Calculated properties

Q: What does BEEF-vdW give for cubic MgGaPd2 (No. 225)?
A: The ΔH_f is -0.69 eV atom⁻¹.

Q: What does OFR2 give for orthorhombic Sc2ZrIn (No. 25)?
A: The ΔH_f is -0.24 eV atom⁻¹.

Task: estimate the DFT (PBEsol) result for orthorhombic NbW3CN3 (No. 38).
Answer: ΔH_f -0.56 eV atom⁻¹

Q: What does DFT (PBEsol) give for tetragonal RuWCN (No. 109)?
A: The ΔH_f is 0.29 eV atom⁻¹.

Task: estimate the RPA@r2SCAN result for rhombohedral CaB2GeO6 (No. 148).
Answer: ΔH_f -2.64 eV atom⁻¹

Task: estimate the N12 result for Ba2Al3GaTe8 (P-42m).
Answer: ΔH_f -0.79 eV atom⁻¹

Task: estimate the hybrid DFT (HSE06) result for Na3Ag2AuC6 (C2/m).
Answer: ΔH_f 0.33 eV atom⁻¹

Q: What does rMS-RPBEl give for tetragonal Cs2MgPbTe4 (No. 121)?
A: The ΔH_f is -0.73 eV atom⁻¹.

Q: What does revTPSS give for Sr2SbI (R-3m)?
A: The ΔH_f is -1.45 eV atom⁻¹.

Q: What does hybrid DFT (HSE06) give for orthorhombic LaTiC (No. 59) (remark: doubtful: it includes the strain energy of another functional's geometry)?
A: The ΔH_f is -0.51 eV atom⁻¹.

Q: What does MACE-MPA-0 (machine-learned potential) give for tetragonal CeCuOS (No. 129)?
A: The ΔH_f is -2.03 eV atom⁻¹.

Q: What does DFT (PBEsol) give for rhombohedral La2Rh3Ni (No. 166)?
A: The ΔH_f is -0.62 eV atom⁻¹.